Calculated properties

Task: estimate the r2SCAN+rVV10 result for the reaction Te (adatom) + Si (top layer) → Te (top layer) + Si (adatom) (incorporation of an adatom) on clean Si(001)-2×1 with +1.5% in-plane biaxial strain (surface cell area 2.44 nm²) (remark: includes a change in the dimers' buckling and spins).
Answer: mean length of the bonds between the tellurium adatom and neighbouring substrate atoms 2.53 Å and average Te–substrate bond length for Te incorporated in the top layer 2.68 Å

Task: estimate the r2SCAN+rVV10 result for the reaction Te (adatom) + Ge (top layer) → Te (top layer) + Ge (adatom) (incorporation of an adatom) on clean Si(001)-2×1, with its top layer of Ge (2.36 nm² surface cell) (remark: includes a rearrangement of the surface).
Answer: mean length of the Te atom's bonds to the host (in the top layer) 2.68 Å